| Formula | Space group | System | Theory | Remark | log₁₀ K_pair at 100 °C (dilute-limit equilibrium ratio of pair concentration to the product of isolated-solute concentrations, all per host atom) | log₁₀ K_pair at 400 °C (dilute-limit equilibrium ratio of pair concentration to the product of isolated-solute concentrations, all per host atom) |
|---|---|---|---|---|---|---|
| molybdenum (Mo) | Im-3m, no. 229 | C_i-F_Mo defect pair (F off-center), 108-site supercell | DFT-r2SCAN | not checked against measurements; may include binding to the vacancy beside F; the interaction reaches far, so further shells and periodic images may matter; only an order of magnitude, with no vibrational entropy | 20.3 | 11.0 |
| cobalt (Co) | Fm-3m, no. 225 | pair of substitutional manganese (replacing cobalt) and interstitial oxygen atoms, 108-site supercell | PBEsol on rescaled r2SCAN geometries | not checked against measurements; the functionals find different magnetic states; only an order of magnitude, with no vibrational entropy | 4.8 | 3.0 |